DFT (r2SCAN) predicts that interstitial B in Mo (Im-3m) (108-site supercell) (remark: not checked against measurements) has a site preference energy over off-center B in a vacant Mo site (any replaced atom returned to the bulk) of 0.40 eV.